Computed values

AlMgZnSbO6 in R3, #146 / SevenNet-l3i5+D3(BJ) (machine-learned potential) / elastic Debye temperature θ_D 643.3 K